crystal; case; method; remark; Rice-Wang change in the work of separation per solute atom (negative if embrittling) (solute at its most stable site on either fracture surface) [eV]; change in the work of separation per area (solute at its most stable site on either fracture surface) [J/m²]
Pd solute at the Σ5(210)[001] STGB in bcc Mo; one solute per 0.89 nm² of boundary area; DFT-r2SCAN; only its sign was checked against measurements; -0.94; -0.17